Calculated properties

When N on O's site next to Si on Hf's site in HfO2 (Pca21) (charge -1, at a 4-fold site of O, C1 symmetry, local vibrational mode: the highest of 3) is calculated with r2SCAN (remark: its lab check passed, but had no case like this; the structure may be metastable in r2SCAN), the ²⁸Si→³⁰Si isotope shift of the harmonic frequency for the defect's Si atom is -2.1 1/cm, the change in harmonic vibrational frequency on ¹⁵N labelling of the ¹⁴N atom of the defect is -8.6 1/cm and the change in harmonic vibrational frequency on ¹⁸O labelling of one ¹⁶O lying 1.68 Å from the Si of the defect is -21.4 1/cm.
We ran r2SCAN on silicon substituting for gallium adjacent to an oxygen interstitial in monoclinic gallia (charge -1, at a 4-fold site of Ga, C1 symmetry, local vibrational mode: the 2nd highest of 3) (remark: its lab check passed, but had no case like this; the structure may be metastable in r2SCAN) and found that its ²⁸Si→³⁰Si isotope shift of the harmonic frequency for the defect's Si atom is -2.4 1/cm, its harmonic wavenumber shift Δν on substituting ¹⁸O for ¹⁶O at the defect's oxygen site is -6.5 1/cm and its harmonic ¹⁶O → ¹⁸O isotope shift for an O atom 2.34 Å from the defect O atom is -17.6 1/cm.
When Si on In's site next to Si on In's site in bixbyite In2O3 (Ia-3) (charge +2, C1 symmetry, local vibrational mode: the 6th highest of 8 found about its light atoms) is calculated with r2SCAN (remark: its lab check passed, but had no case like this; further local modes may be missing), the harmonic isotope shift for ²⁸Si → ³⁰Si at both Si atoms of the defect is -11.2 1/cm and the change in harmonic vibrational frequency on ¹⁸O labelling of one ¹⁶O lying 1.70 Å from the Si of the defect is -9.5 1/cm.
When hafnium substituting for aluminum adjacent to an oxygen interstitial in alpha-aluminium oxide (charge +2, C1 symmetry, local vibrational mode: the only one, mainly a stretch of O-O) is calculated with r2SCAN (remark: its lab check passed, but had no case like this), the harmonic wavenumber shift Δν on substituting ¹⁸O for ¹⁶O at the defect's oxygen site is -27.3 1/cm and the harmonic ¹⁶O → ¹⁸O isotope shift for an O atom 1.38 Å from the defect O atom is -26.5 1/cm.